Crystal  Symmetry  Case  Functional  Remark  Result
Mg2Cu  Fm-3m, no. 225  -  WC  -  density of states within about 0.2 eV of the Fermi level 0.458 states/eV per atom; mean Fermi velocity 9.681 10⁵ m/s; energy relative to the P-3m1 structure -43.37 meV/atom
PtV2S6  C2/m  -  HSE06+D3(BJ)  -  density of states within about 0.2 eV of the Fermi level 0.131 states/eV per atom
MoOs3  Pmmn, no. 59  -0.75% (100) biaxial strain  HSE12s  -  density of states within about 0.2 eV of the Fermi level 0.646 states/eV per atom; energy relative to the unstrained cell 3.975 meV/atom; mean in-plane stress, positive in tension -6.195 GPa
MgLa2TaO6  R-3  -  r2SCAN-L  -  density of states within about 0.2 eV of the Fermi level 0.428 states/eV per atom
Mo2ZnC  R-3m, no. 166  -  mBEEF  -  density of states within about 0.2 eV of the Fermi level 0.674 states/eV per atom; mean Fermi velocity 3.949 10⁵ m/s
Sc4CoCu3  P4/mmm  -3.6% biaxial strain in the (001) plane  WC  -  density of states within about 0.2 eV of the Fermi level 0.725 states/eV per atom; spin polarisation near the Fermi level 1.36 %
TaCr2InB4  Pmmm, no. 47  -  vdW-DF2  -  density of states within about 0.2 eV of the Fermi level 0.493 states/eV per atom
Ba2IrScO6  Fm-3m  -  PBEsol+SOC  doubtful  density of states within about 0.2 eV of the Fermi level 0.457 states/eV per atom
PdNiSn2  P4mm  -  v2-sregTM  -  density of states within about 0.2 eV of the Fermi level 0.369 states/eV per atom; mean Fermi velocity 6.340 10⁵ m/s
cubic perovskite BaNbO3  Pm-3m  +2% biaxial strain in the (110) plane  hybrid DFT (HSE06)  -  density of states within about 0.2 eV of the Fermi level 0.176 states/eV per atom
NbS  P-6m2, no. 187  -  optB86b-vdW  -  density of states within about 0.2 eV of the Fermi level 0.636 states/eV per atom; mean Fermi velocity 5.526 10⁵ m/s
Ti4CoCu  P4/mmm, no. 123  +1% (110) biaxial strain  SCAN+rVV10  -  density of states within about 0.2 eV of the Fermi level 0.599 states/eV per atom; spin polarisation near the Fermi level 0.30 %; largest spin moment on one atom 1.154 μB